Simulation summary

r2SCAN+D3(BJ) run on rhombohedral Bi₂InTe₄ [R3̄m], R3̄m ordering, 20% unlike pairs finished: formation energy = -0.26 eV atom⁻¹
r2SCAN meta-GGA run on rhombohedral Al₅B₂P₇ [R3m], at 6 GPa finished: average electron effective mass = 0.38 m_0
r2SCAN meta-GGA run on orthorhombic CrTa₁₁ [Cmmm] finished: ρ_calc = 16.09 g cm⁻³, mean distance to the closest neighbouring atom = 2.788 Å, lattice parameter along the a axis = 4.634 Å, b = 13.87 Å, unit cell dimension c = 6.559 Å, mean Cr-site bond distance (CN = 8) = 2.769 Å
r2SCAN+D3(BJ) run on triclinic C₁₀H₇Cl₂NO₃S [P1̄] finished: average electron effective mass = 5.76 m_0
GW (G₀W₀@HSE06) run on rhombohedral La₂MgO₆Si [R3̄] finished: theoretical band gap = 6.08 eV
DFT (PBEsol) run on orthorhombic Hf₂InTi₂ [Pmmm], -1% (001) biaxial strain finished: mean atomic volume = 19.4 Å3/atom
B1WC run on trigonal AlAs₆In₅ [P31m], lattice fixed to that of AlIn₅Sb₆ (remark: doubtful: the run may have ended in a false, metastable or unconverged electronic or spin state) finished: theoretical min. direct gap = 0.353 eV
mTASK run on cubic Cd₃I₃Sb [Pm3̄m] finished: theoretical band gap = 0.00 eV